Simulation summary

According to r²SCAN+rVV10, an isolated C adatom on the clean (010) surface of NiSi (space group Pnma, shortest axis b) (remark: probably depends on the cell's size; the thin slab distorts; the surface is metastable, as it has a lower form) has a shortest adatom–Si bond length at the saddle point of the hop with the lowest activation energy of 1.82 Å, a height above the topmost atom of the clean surface at the saddle point of the lowest-barrier hop of 0.41 Å, a q_Bader at the saddle point of the easiest hop of -1.44 e and an adatom local spin magnetic moment, magnitude, by Hirshfeld analysis at the saddle of the minimum-barrier hop of 0.00 μ_B.